First-principles data

1. CuPd₉Zr₂ [P4/mmm]: r²SCAN (remark: metallic, and in good metals electrons carry most of the heat) K/μ 2.68, longitudinal speed of sound 4.96 km/s, vt 2.48 km/s, average elastic wave velocity vm 2.78 km/s, θD 332 K, lower limit of lattice thermal conductivity 0.89 W m-1 K-1
2. C5H12ClN3O2 [P21]: r2SCAN+rVV10 Vzz(Cl) -3.07 ×10²¹ V/m², quadrupole asymmetry parameter for chlorine 0.46, unsigned quadrupole coupling constant (QCC) of Cl 6.07 MHz, highest Cl NQR frequency 3.14 MHz
3. MnNa₄Ni₃O₈ [C2/m]: r2SCAN+U me* (DOS) 2.9 m_0, electron effective density of states (Nc) at room temperature 1.2e+20 cm⁻³, energy offset of the next same-spin conduction band 0.29 eV, separation between the spin-up and spin-down conduction band minima 1.55 eV, valence-band hole effective mass 2.3 m_0, hole density-of-states effective mass 3.1 m_0
4. C₉H₁₂INO₃ [P2₁]: r2SCAN+rVV10 average atomic basin volume of carbon from Bader analysis 9.8 Å3, average atomic basin volume of hydrogen from Bader analysis 4.8 Å3, average atomic basin volume of oxygen from Bader analysis 17.5 Å3, average atomic basin volume of nitrogen from Bader analysis 12.8 Å3, average atomic basin volume of iodine from Bader analysis 45.5 Å3